Simulation summary

MPB, on r2SCAN+rVV10 with the gap of HSE06 predicts that Al2SbAs [P-4m2] has a minimum center-to-center spacing of two waveguides at a wavelength of 1550 nm of 1179 nm.
MPB, on r2SCAN with the gap of HSE06 gives MgMo$_2$N$_2$S$_2$ [P$\bar{3}$m1] a minimum center-to-center spacing of two waveguides at a wavelength of 1550 nm of 1004 nm.
MPB, on r2SCAN+rVV10 with the gap of HSE06 predicts that Ag$_2$Ga$_2$Te$_3$Se [C2] has a minimum center-to-center spacing of two waveguides at a wavelength of 1550 nm of 1204 nm.
MPB, on r2SCAN+rVV10 with the gap of HSE06 gives MgMo$_2$N$_4$H$_2$ [P$\bar{3}$m1] a minimum center-to-center spacing of two waveguides at a wavelength of 1550 nm of 1017 nm.